At the r2SCAN level, 2 F at a regular As–As bond near the interface of Al2O3 on In0.5Ga0.5As(001) with an As-terminated surface (1.2 Å into the In0.5Ga0.5As from interface 2, the lower As-terminated (001) face of In0.5Ga0.5As against Al2O3) (remark: one site in one model; a lower state of another sort isn't counted; includes a wider rearrangement of the stack; not checked against measurements) shows a passivation energy gain relative to 2 free F atoms (positive = bound), for charge 0 both with and without the added atoms of 9.26 eV.
At the one-shot HSE06 on r2SCAN+rVV10 orbitals and geometries level, a free-standing HfO2 slab (parent phase: monoclinic P21/c, orientation: (-101), cation layers: 8) (with 4 H2O taken up on each face per 35 Å² cell) (remark: not checked against measurements; some molecules are loosely bound and turn easily; sensitive to the arrangement of H) shows a ΔIP vs. bare film (bulk VBM reference, mean of both surfaces) of -0.10 eV.
At the PBEsol on r2SCAN geometries level, Pt on Nb's site in NbSi2 (P6222) (remark: not checked against measurements) shows a defect formation energy of dissolved Pt, chemical potentials fixed by bulk Pt and bulk Nb of 1.66 eV.
At the BEEF-vdW on rev-vdW-DF2 geometries level, an ordered monolayer of the thiol C10H5F17S (R-SH → RS* + ½ H2, R = 1H,1H,2H,2H-perfluorodecyl) on bare Rh(111) (remark: this kind of calculation missed its lab check) shows an optimal packing density among 2.3, 2.68 and 3.22 (lowest energy per molecule) of 3.22 molecules/nm².
According to G0W0@ωB97X-D3(BJ)//ωB97X-D3(BJ), gaseous BMe3(AsH3) (name: (arsine)trimethylboron) has a binding energy of the occupied level numbered 1 from the HOMO, degenerate sets counted once of 10.2 eV, a binding energy of the occupied level numbered 2 from the HOMO, degenerate sets counted once of 11.1 eV, a binding energy of the occupied level numbered 3 from the HOMO, degenerate sets counted once of 13.0 eV, a binding energy of the occupied level numbered 4 from the HOMO, degenerate sets counted once of 13.2 eV, a binding energy of the occupied level numbered 5 from the HOMO, degenerate sets counted once of 13.5 eV and a binding energy of the occupied level numbered 6 from the HOMO, degenerate sets counted once of 14.5 eV.
According to PBEsol, α-PbO2-type TiO2 with 1 La for Ti and 1 Cl for O in 16 formula units (lowest arrangement found, stress-free) (remark: the same calculation in r2SCAN+rVV10 missed its lab check; the rutile cell can't hold a distortion that may lower it; the α-PbO2-type cell is partly reconstructed; these methods wrongly put other TiO2 phases below rutile; the α-PbO2-type cell's phonons weren't tested) has a relative energy (rutile = 0) of -30.7 meV per formula unit.
At the DD-PBE0 on HSE06 geometries level, a complex of Al-site Y and Al-site Mg (YAl–MgAl) in sapphire (Al2O3) (charge 0, spin 1/2, about C1 symmetry, nucleus: Al with 6 O at 1.80 to 1.99 Å, 1.97 Å from the atom with the most spin) shows a Voronoi atomic spin population ρ of -0.008 electrons.
According to r2SCAN, interstitial hydrogen in amorphous indium magnesium oxide (In:Mg = 5:1) (charge +1, as a hydroxyl whose O is bonded to Mg at 2.07 Å, In at 2.23 Å, In at 2.25 Å, with the next O 1.95 Å from H) (remark: a learned potential made the glass; this method's wavenumbers just missed their lab check) has a harmonic O-H stretching frequency of 3440 cm-1, a bond length d(O-H) of 0.982 angstrom and a H Bader charge of 0.60 e.
At the RPBE//rev-vdW-DF2 level, the reaction Al(EtCp)(CH3)2* → Al(EtCp)(CH3)* + CH3* on Al-terminated NiAl(100) (remark: this method puts whole depositions too far uphill; an adsorbate's ring lies on the surface, and has nearly left its metal) shows a reaction energy E_rxn, non-interacting separate adsorbates of -0.38 eV.
According to optB86b-vdW on r2SCAN geometries, Au diffusion by exchange with a vacancy in Re (P63/mmc) (on Re's site, paired with a vacancy of Re) (remark: not checked against measurements) has a barrier to migration parallel to the (001) plane of 1.86 eV, an upper-bound activation energy for migration in three dimensions of 2.08 eV, a maximum saddle-point energy of the dopant-moving jumps, with the lowest dopant–vacancy pair as zero of 1.71 eV and a solute–vacancy binding enthalpy at 0 K (positive when the pair is bound) of 0.27 eV.
At the HSE06 on r2SCAN geometries level, an In atom (bonded to 5 O; 2.44 Å from the defect) at an O vacancy (charge +2; the missing O was bonded to 3 In; nearest metals In at 2.2 Å, In at 2.3 Å, In at 2.4 Å, Ga at 3.6 Å and Ga at 3.8 Å) in amorphous In-Ga mixed oxide with a molar In-to-Ga ratio of 3:1 (remark: such values missed their lab check, which had only other elements; a learned potential made the glass; includes a lasting rearrangement of the glass) shows a ¹¹⁵In NMR quadrupolar coupling parameter C_Q of 302 MHz.
At the r2SCAN with half a core hole level, an O atom (neighbours In at 2.00 Å (which has 5 O), In at 2.08 Å (6 O), In at 2.11 Å (5 O)) in amorphous form of In2O3 (defect-free, quenched sample 7, 1 eV broadening, energy scale calibrated to ZnO's measured peak) (remark: such values missed their lab check; a learned potential made the glass) shows an O K-edge absorption onset at a cross section of 0.25 Mb of 531.39 eV, a centre of gravity of the oxygen K-edge X-ray absorption spectrum over 528–548 eV of 538.66 eV, an E_peak (O K-edge XAS, peak 1 of 3) of 532.9 eV, a position of the 2nd of 3 oxygen K-edge absorption peaks of 536.6 eV and a position of the 3rd of 3 oxygen K-edge X-ray absorption peaks of 541.3 eV.